| Crystal | Case | Theory | Remark | log10(r_net / s⁻¹) per site at 150 °C, competing reactions neglected | log10(r_net / s⁻¹) per site at 250 °C, competing reactions neglected | log10(r_net / s⁻¹) per site at 350 °C, competing reactions neglected | log10(r_net / s⁻¹) per site at 450 °C, competing reactions neglected |
|---|---|---|---|---|---|---|---|
| α-cristobalite SiO2(101) with 4.9 single silanols per nm² | reaction O-H* + MoOCl4 → O-MoCl4(OH)*, 1.63 nm² cell, gas at 10 Pa | transition-state theory on HSE06-D3(BJ)//r²SCAN+rVV10 | r2SCAN+rVV10 missed its lab check on sticking probabilities; a higher saddle may lie on the way; the product can fall back, so it assumes a further step that takes 1 s; with estimated vibrations | -8.8 | -9.7 | -10.4 | -10.8 |